Calculated properties

[HSE06-D3(BJ)//r2SCAN+rVV10] bare amorphous HfO2, reaction HfCp(NMe2)3 → Hf(C5H5)(NMe2)2* + NMe2* (HfCp(NMe2)3 = (cyclopentadienyl)tris(dimethylamido)hafnium), 1.19 nm² cell (remark: r2SCAN+rVV10 missed its lab check on barriers; one patch of a glass that a learned potential made): TS energy relative to separated reactants = -3.04 eV
[optB88-vdW//r2SCAN+rVV10] clean (110) facet of W, reaction SiH3(NSi2H6) → SiH2(NSi2H6)* + H* at a full inhibitor layer of butanethiol (bound by BuSH → C4H9S* + ½ H2; 6.1 per nm²), less one molecule per cell,, in-plane cell area 1.48 nm² (remark: not checked against measurements; other bonds change too; the reference layer relaxed to a lower form; the top may be a constrained point on the way into the layer): TS energy relative to separated reactants = -0.29 eV, transition-state energy difference between the inhibited and uninhibited surfaces (inhibited − uninhibited, each at its best site) = 5.08 eV